Calculated properties

- CoBO3 (R-3c), temperature: 300: Boltzmann equation in PET-OMat, on a structure that the potential relaxed and DFT didn't MLIP-BTE fraction of phonon thermal conductivity arising from intermode tunneling at 300 K 1 %, Γ_4ph/Γ_total of heat-carrying modes (300 K, BTE, ML potential) 3 %, phonon mean-free-path at a normalised accumulated thermal conductivity of 0.5 at 300 K (Peierls–Boltzmann equation, ML interatomic potential) 95.1 nm
- monoclinic Th5SiSb3 (Cm): r2SCAN+rVV10 magnetization M 0.0 μB/atom
- orthorhombic BaAsO2I (Ama2): r2SCAN+rVV10 formation energy -2.0 eV/atom
- tetragonal cobalt nickel phosphide CoNiP (P4/nmm): r²SCAN transport spin polarisation P_t (negative for minority spin) 0.0 %
- tetragonal strontium mercury rhenium oxide Sr6HgRe12O48 (P422), gap: HSE06, wavelength: 420, thickness: 500: r2SCAN with independent particles and HSE06's gap, at 420 nm refractive index n at 420 nm (below the direct band gap) 1.93, double refraction at 420 nm (if that is longer than the direct-gap wavelength) 0.003
- SiHCl (Pnma): HSE calculated bandgap 3.3 eV
- monoclinic barium tin vanadium oxide BaSnV2O8 (C2/m): r²SCAN (remark: or more) m*_e along the heaviest axis 50 mₑ
- rhombohedral Li2PrIBr2 (R3m): PBEsol, quasi-harmonic to first order mean linear thermal expansivity at 300 K calculated with the PBEsol functional 33.1 10⁻⁶/K, Grüneisen γ (PBEsol, 300 K) 2.00
- alpha-lithium gallate (R-3m), gap: G0W0: the Bethe-Salpeter equation (on r2SCAN's bands) BSE binding energy of the lowest singlet exciton 0.498 eV, energy separation from S_1 to the first bright excitonic state 96 meV, energy of the first non-dark singlet exciton relative to the lowest singlet 96 meV, total oscillator strength per unit volume of the lowest-energy bright exciton 1.05 per nm³, polarization-maximized oscillator strength of the lowest bright excitonic transition 3.2 per nm³, singlet–triplet energy gap ΔE_ST 90.4 meV
- monoclinic bismuth oxyiodate (P21/c): r2SCAN+rVV10 magnetization M 0.0 μB/atom
- rhombohedral intermetallic Na2Ag2Sn (R-3m): r²SCAN redness minus yellowness (a* − b*) -4
- orthorhombic RbB5C (Pmc21): r²SCAN high-frequency dielectric constant 5.94, minimum optical phonon frequency at q = 0 141 cm^-1, wavenumber of the highest vibrational mode at the Brillouin zone center with TO–LO splitting 1193 cm^-1
- tetragonal Ba2GaGe3F2 (P-4m2), wavelength: 633, thickness: 10: PBEsol, for the best-conducting or the mean polarisation lowest plasmon energy (best-conducting or mean polarization) 8.80 eV
- monoclinic Ba3B2C4N4 (C2/m): r2SCAN+rVV10 magnetization M 0.0 μB/atom
- cubic cesium hexachloropalladate(IV) (Fm-3m): r2SCAN+rVV10, averaged at 300 K average hole effective mass 2.60 mₑ
- tetragonal intermetallic Zr3Fe8In (P-4m2): r²SCAN transport spin polarization 29 %, lowest Drude plasma frequency in any crystal direction 2.31 eV, ω_p (maximum over directions) 2.40 eV, resistivity scaling figure of merit ρ_0 × λ 24.1 10⁻¹⁶ Ω m², minimum ρλ over the transport axes 23.7 10⁻¹⁶ Ω m², highest ρλ among the transport axes 24.8 10⁻¹⁶ Ω m²